DFT results

Calculations on Ca2Pt3O8 (R-3m, #166) (300 K) with r2SCAN meta-GGA yield a third- to second-order force ratio F3/F2 in percent at classical thermal displacements of 13, a percent of heat-carrying phonon scattering due to four-phonon processes of 3 and a wave-like tunneling share of κL in percent of 1.
Calculations on PdGaCrO6 (P4_2nm, #102) (600 K) with r2SCAN meta-GGA yield a third- to second-order force ratio F3/F2 in percent at classical thermal displacements of 19, a percent of heat-carrying phonon scattering due to four-phonon processes of 9 and a wave-like tunneling share of κL in percent of 10.
With r2SCAN+rVV10, we obtain for TiSe5 (Cmcm, #63) (600 K) a third- to second-order force ratio F3/F2 in percent at classical thermal displacements of 25, a percent of heat-carrying phonon scattering due to four-phonon processes of 15 and a wave-like tunneling share of κL in percent of 9.
Calculations on SrRuO3 (P2_1/m, #11) (300 K) with r2SCAN meta-GGA yield a third- to second-order force ratio F3/F2 in percent at classical thermal displacements of 16, a percent of heat-carrying phonon scattering due to four-phonon processes of 14 and a wave-like tunneling share of κL in percent of 2.
With r2SCAN+U, we obtain for MnFeTi(PO4)3 (R3c) (at 600 K) a third- to second-order force ratio F3/F2 in percent at classical thermal displacements of 18, a percent of heat-carrying phonon scattering due to four-phonon processes of 30 and a wave-like tunneling share of κL in percent of 55.
Calculations on MgV2O6 (C2/c, #15) (600 K) with r2SCAN meta-GGA yield a third- to second-order force ratio F3/F2 in percent at classical thermal displacements of 22, a percent of heat-carrying phonon scattering due to four-phonon processes of 41 and a wave-like tunneling share of κL in percent of 37.
With r2SCAN+rVV10, we obtain for SbAs2P (Pm, #6) (600 K) a third- to second-order force ratio F3/F2 in percent at classical thermal displacements of 25, a percent of heat-carrying phonon scattering due to four-phonon processes of 26 and a wave-like tunneling share of κL in percent of 2.
Calculations on Sr2CaTe3 (Immm, #71) (600 K) with r2SCAN+rVV10 yield a third- to second-order force ratio F3/F2 in percent at classical thermal displacements of 28, a percent of heat-carrying phonon scattering due to four-phonon processes of 19 and a wave-like tunneling share of κL in percent of 7.